Calculated properties

Formula & Symmetry & System & Functional & Remark & Result \\
\hline
KTl$_2$Br$_3$(010) surface & Immm & 16.4 Å film & DFT-r2SCAN & - & computed E$_g$ (direct) 3.445 eV \\
SrCoNi$_2$(11-20) surface & R-3m & 8.0 Å film & DFT (LDA) & - & density of states within about 0.2 eV of the Fermi energy 1.328 states/eV per atom; spin polarisation of the electronic states near the Fermi level -57.65 %; largest local magnetic moment (spin contribution) 1.614 μ_B \\
Mn$_4$WNb & F$\bar{4}$3m & $\mathrm{Zr_{W}}$ defect, substituted fraction x = 1/4 & HSEsol & doubtful & net spin magnetization integrated over the cell 46.64 μ_B \\
VCuGa$_2$ & P4/mmm & neutral vanadium on the Cu site, 32-atom cell & WC & - & density of states within about 0.4 eV of the Fermi energy 0.519 states/eV per atom \\